DFT results

crystal & system & method & remark & ²⁹Si a$_{iso}$ [MHz] & anisotropic ²⁹Si hyperfine constant b (A∥ = a + 2b) [MHz] \\
\hline
Si & Pt$_{\mathrm{Si}}$–Se$_{\mathrm{Si}}$ pair, charge 0, spin 1, about C3v symmetry, nucleus: Si with 4 Si at 2.36 Å, 7.7 Å from the atom with the most spin, mean of 6 alike & PBEsol on HSE06 geometries & the ground state is unsure; a mean over unlike nuclei or directions; not a gapped ground state in this method; sensitive to the k-mesh; rough, as it's sensitive to the k-mesh; the isotropic part lacks core polarization & -1.13 & -0.48 \\